Simulation summary

compound & symmetry & functional & V/N [Å³ per atom] \\
\hline
SnSiGe2C4 & I212121 & GFN1-xTB (tight binding) & 12.2 \\
monoclinic Hf3Pd2Si4 & C2/m & DFT-PBEsol & 16.0 \\
rhombohedral Co3Ni2 & R-3m & DFT (r2SCAN) & 10.7 \\
Sb2Te2Se3 & C2/m & SCAN+rVV10 & 32.7 \\
orthorhombic CY3 & Immm & PET-OMAD-S (machine-learned potential) & 24.6 \\
monoclinic Bi2Br3LaO6Sn3 & Cm & DFT (r2SCAN) & 20.1 \\
monoclinic FeRh2Ti & C2/m & DFT-PBEsol & 13.2 \\
triclinic Au2Ni2Y3 & P-1 & DFT (r2SCAN) & 21.0 \\